Simulation summary

Q: What does r2SCAN+rVV10 give for Ba3TaP3O (#62)?
A: The energy separation ΔE to the next valence band is 0.03 eV.

Q: What does DFT (r2SCAN) give for Ni3Si2 (nickel silicide) (#62)?
A: The 400–700 nm absorption cross section per volume of a sphere in water in the small-particle limit is 23 μm²/μm³ and the 700–1350 nm absorption cross section per volume of a sphere in water in the small-particle limit is 5.0 μm²/μm³.